Compound, Symmetry, Case, Functional, DOS within ~0.4 eV of EF [states/eV per atom]
BaCd2, No. 74, -, r2SCAN+rVV10, 0.738
CoPt3Al12, P4/mmm, -2.25% biaxial strain in the (001) plane, SCAN, 0.386